crystal  space group  system  functional  remark  result
Ba₃Sn₂O₇  Cmmm  sulfur-for-oxygen substitution (S_O) (site 4 of 4), 1 in 14  SevenNet-0+D3(BJ) (machine-learned potential)  -  substitution energy 1.26 eV
Cd2Zn5S5Se2  R3m  -  GGA-PBEsol  -  E_f -0.71 eV per atom
Cs₂NbSeCl₅  I4mm  (100)-oriented surface, 7.3 Å film  HSE12  -  IP 7.19 eV
Zr₃In  P6₃/mmc  (101̄0)-oriented surface, 10.8 Å film  GGA-PBEsol  -  D(E) averaged from about 0.2 eV below to about 0.2 eV above EF 0.969 states/eV per atom
Hf2ZrSe6  C2/m  sheet, 1 layer  r2SCAN+rVV10  -  IP 5.93 eV
CaMg₂Cu₄  I4/mcm  (100)-oriented surface, 7.7 Å film  HSE  doubtful  D(E) averaged from about 0.2 eV below to about 0.2 eV above EF 0.268 states/eV per atom
MgCN₂  R3̄m  tin-for-magnesium substitution (Sn_Mg), 1 in 8  HSE  -  substitution energy 4.77 eV
Al₅N₂PSb₂  Imm2  -  HSE  doubtful: it includes the strain energy of another functional's geometry  E_f -0.48 eV per atom
MgZn₄Se₄Te  Imm2  (010)-oriented surface, 6.1 Å film  DFT-LDA  doubtful: it includes the strain energy of another functional's geometry  specific surface energy 0.58 J/m^2
Lu₂In₄C₃At₆  C2/m  -  SCAN+rVV10  -  D(E) averaged from about 0.4 eV below to about 0.4 eV above EF 0.172 states/eV per atom
MoP₂  Cmc2₁  (100)-oriented surface, 9.4 Å film  r2SCAN+rVV10  -  work function φ 4.39 eV
YPd₉In₂  P4/mmm  neutral antisite palladium on the indium sublattice (Pd_In), 24-atom cell  TM  -  D(E) averaged from about 0.4 eV below to about 0.4 eV above EF 0.858 states/eV per atom